Simulation summary

According to TASK, MnLi2SiTe4 (I-42m, No. 121) (using the MgLi2SiTe4 cell parameters) has a largest atomic spin magnetic moment of 4.507 μB.
At the r2SCAN meta-GGA level, Fe2Pd9Cu (P4/mmm, No. 123) shows a total magnetic moment per atom of 0.81 μ_B/atom.
At the PET-OMat-S (machine-learned potential) level, Ca2MgHg4Ga3 (P-4m2, No. 115) shows a frequency of the lowest Γ-point optical mode (negative values denote imaginary frequencies) of 22.78 cm-1.
At the r2SCAN meta-GGA level, Sr4Pd2Au (R-3m, No. 166) (R-3m-ordered, unlike-pair fraction 50%) shows a DOS within ~0.4 eV of EF of 0.494 states/eV per atom and an E − E(R-3m order, 100% unlike pairs) of -7.228 meV per atom.
According to GGA-PBEsol, Ga5Al3Sb5As3 (Pm) has a formation energy of -0.06 eV/atom.
At the GGA-PBEsol level, Lu2SSe2 (Immm) (-2% uniaxial strain along [001]) shows a harmonic mean of the directional hole effective masses of 0.327 m0, a strain energy of 2.005 meV per atom and a σ (uniaxial, tension positive) of -1.207 GPa.
According to PET-MAD-S 1.6 (machine-learned potential), Sn2ZrSe4Te2 (P-3m1, No. 164) (remark: doubtful: it includes the strain energy of another functional's geometry) has a formation energy of -0.67 eV/atom.
At the LDA+U level, MnTiBr6 (R-3, No. 148) shows a calculated E_gap of 1.10 eV.
According to HSE06 hybrid DFT, InAl5As3P3 (P3m1, No. 156) has an average electron effective mass of 0.32 m0.
According to MACE-MPA-0 (machine-learned potential), TiNi2Si6 (Immm, No. 71) has a formation energy of -0.28 eV/atom.
According to r2SCAN+D3(BJ), C30H32N2O2 (P-1, No. 2) (at a pressure of 4 GPa) has a unit-cell parameter a of 7.047 Å, a mass density of 1.595 g/cc, a nearest-neighbor distance averaged over all atoms of 1.146 Å, a min. H–1NN distance of 1.078 Å, a longest H bond length in the first coordination shell of 1.093 Å and a relative volume change of -15.27 %.
According to PET-OMat-S (machine-learned potential), HfNi2Zn (P4/mmm) has a V/N of 14.1 Å³ per atom.